Q: What does r²SCAN+rVV10 with HSE06 band edges give for a D019 Ti₃Al(0001)/cubic GeTe(100) stack (remark: this method failed a lab check: a barrier's change between two metals on one substrate)?
A: The n-SBH is 0.507 eV and the p-SBH is -0.226 eV.